{"compound": "Li2MgAl", "space_group": "Fm-3m", "method": "r2SCAN", "elastic shear modulus [GPa]": 29, "Young modulus [GPa]": 68}